Calculated properties

[DFT (r2SCAN)] rhombohedral Ru-Cu-Al compound RuCuAl₄ (R-3m): electronic density of states near the Fermi level (within about 0.4 eV) = 0.363 states/eV per atom
[DFT (PBEsol)] L12 NbCo₃ (Pm-3m): electronic density of states near the Fermi level (within about 0.4 eV) = 1.037 states/eV per atom
[DFT (PBEsol)] Fe6Al2C (P4/mmm), Co substituting for Fe (14-fold site), 1 in 24: electronic density of states near the Fermi level (within about 0.4 eV) = 0.815 states/eV per atom, spin polarization P close to the Fermi level = -38.48 %, M_tot per cell = 38.03 μ_B, maximum site-projected spin moment = 2.213 μ_B
[DFT-LDA] orthorhombic Ru-Au compound Ru₁₅Au (Fmm2): electronic density of states near the Fermi level (within about 0.4 eV) = 0.877 states/eV per atom
[DFT (PBEsol)] hexagonal La-Pt-Ga-Al compound La₂Pt₄Ga₃Al₃ (P6/mmm): electronic density of states near the Fermi level (within about 0.4 eV) = 0.416 states/eV per atom
[DFT (PBE)] In4PNAs2 (Pm): electronic density of states near the Fermi level (within about 0.4 eV) = 0.142 states/eV per atom
[DFT (PBEsol)] orthorhombic Co-Ni-Al compound Co₂Ni₃Al₅ (Cmmm): electronic density of states near the Fermi level (within about 0.4 eV) = 0.501 states/eV per atom
[GFN1-xTB (tight binding)] trigonal Si₃CGe₂ (P3m1), Sb_{Ge} defect (site 1 of 2), 1 in 8: electronic density of states near the Fermi level (within about 0.4 eV) = 0.150 states/eV per atom
[DFT (PBEsol)] tetragonal strontium titanium niobium oxide (Sr₂TiNbO₆) (I4/m), Na_{Sr} defect, 1 in 6: electronic density of states near the Fermi level (within about 0.4 eV) = 0.176 states/eV per atom
[DFT-LDA] tetragonal Ni₆GeSi (P4/mmm), neutral Ni_{Ge} defect, 32-atom cell (remark: doubtful): electronic density of states near the Fermi level (within about 0.4 eV) = 0.802 states/eV per atom, spin polarization P close to the Fermi level = -10.01 %
[DFT (PBE)] TaNb (Pm-3m): electronic density of states near the Fermi level (within about 0.4 eV) = 1.376 states/eV per atom, G_Hill = 49.81 GPa, aggregate Young's modulus Y (VRH) = 137.1 GPa, mixing energy relative to Nb and Ta in the Im-3m structure = -1.228 meV per atom, Hill-averaged Poisson ratio = 0.376, speed of sound (longitudinal, polycrystalline) = 4.474 km s⁻¹
[DFT (r2SCAN)] bcc Pb: electronic density of states near the Fermi level (within about 0.4 eV) = 0.533 states/eV per atom
[DFT (PBEsol)] zirconium tungsten sulfide (ZrWS₄), two-dimensional (2D) nanosheet: electronic density of states near the Fermi level (within about 0.4 eV) = 0.492 states/eV per atom, mean in-plane stiffness (2D Young's modulus) = 85.58 N/m
[DFT (PBE)] Hf2Ta3C5 (C2/m), neutral Hf vacancy, 30-atom cell: electronic density of states near the Fermi level (within about 0.4 eV) = 0.234 states/eV per atom
[DFT (PBEsol)] orthorhombic tantalum molybdenum tungsten selenide (Ta₂MoWSe₈) (Imm2), Sb_{Se} defect (site 2 of 4), 12.5% Sb: electronic density of states near the Fermi level (within about 0.4 eV) = 0.344 states/eV per atom
[revPBE] Nb5MoN6 (P-6m2), Bi substituting for Nb (site 3 of 3), 5% Bi: electronic density of states near the Fermi level (within about 0.4 eV) = 0.298 states/eV per atom
[DFT-LDA] auricupride (AuCu₃), neutral Nᵢ defect, 32-atom cell: electronic density of states near the Fermi level (within about 0.4 eV) = 0.316 states/eV per atom
[DFT-LDA] PaIr3 (P4/mmm), under +2.4% of biaxial strain in the (001) plane: electronic density of states near the Fermi level (within about 0.4 eV) = 0.571 states/eV per atom
[DFT (PBE)] orthorhombic tungsten molybdenum silicide (W₃MoSi₈) (Cmmm), neutral V_{Si} defect (next to 3 Mo, 5 Si and 2 W), 36-atom cell: electronic density of states near the Fermi level (within about 0.4 eV) = 0.299 states/eV per atom
[DFT (PBE)] SnSi5C3Ge3 (P3m1), As substituting for Ge (site 3 of 3), 1 in 9: electronic density of states near the Fermi level (within about 0.4 eV) = 0.156 states/eV per atom
[DFT-LDA] HfZr2Ti2N5 (C2/m), Ta substituting for Zr, 16.7% Ta: electronic density of states near the Fermi level (within about 0.4 eV) = 0.381 states/eV per atom
[DFT (PBEsol)] D019 WCo₃: electronic density of states near the Fermi level (within about 0.4 eV) = 0.818 states/eV per atom, spin polarization P close to the Fermi level = -5.20 %, maximum site-projected spin moment = 0.323 μ_B
[DFT (PBE)] NbAs (P-6m2): electronic density of states near the Fermi level (within about 0.4 eV) = 0.294 states/eV per atom
[PW91] orthorhombic Ti-Ga-Al compound Ti₂GaAl (Pmmm): electronic density of states near the Fermi level (within about 0.4 eV) = 0.810 states/eV per atom